Computed values

We ran r²SCAN+rVV10 on Ir2CoS5 (P-1) and found that its net spin moment is 0.12 μB per atom.
When NbScCa2O6 (P21/c) is calculated with r2SCAN meta-GGA, the net spin moment is 0.00 μB per atom.
We ran r2SCAN meta-GGA on InAuSe2 (P42/m) and found that its net spin moment is 0.00 μB per atom.
When PtBiO4 (P2) is calculated with r²SCAN+rVV10 (remark: the magnetic order is undecided), the net spin moment is 0.00 μB per atom.
We ran r2SCAN meta-GGA on Sc3B (Cmcm) (remark: the magnetic order is undecided) and found that its net spin moment is 0.25 μB per atom.
We ran r2SCAN meta-GGA on Nb3MoN4 (P-6m2) and found that its net spin moment is 0.00 μB per atom.
When Ga5As3P2 (Cmc21) is calculated with HSE06 hybrid DFT, the net spin moment is 0.00 μB per atom.
We ran r²SCAN+rVV10 on Ag3Cs3As2 (R-3m) and found that its net spin moment is 0.00 μB per atom.
We ran r2SCAN meta-GGA on TiGaN2 (R3m) and found that its net spin moment is 0.00 μB per atom.
When InSiS (P2/m) is calculated with r²SCAN+rVV10, the net spin moment is 0.00 μB per atom.
When cubic ruthenium ditelluride is calculated with r²SCAN+rVV10, the net spin moment is 0.00 μB per atom.
We ran r2SCAN meta-GGA on Ru3V2Si (P-3m1) and found that its net spin moment is 0.00 μB per atom.